First-principles data

Task: estimate the PBE result for Al1 In2 O6 Sc1 (R3).
Answer: CBM effective mass 0.31 m₀